{"formula": "monoclinic PdPtSe2S2", "sg": "P21/c", "case": "biaxial ε_∥ = +0.8%, (001) plane", "xc": "LDA", "orientationally averaged effective hole mass (harmonic average) [m_0]": 0.678}
{"formula": "Mg2Zn3S5", "sg": "R3m", "case": "+3% biaxial strain in the (0001) plane", "xc": "PBE", "orientationally averaged effective hole mass (harmonic average) [m_0]": 0.683}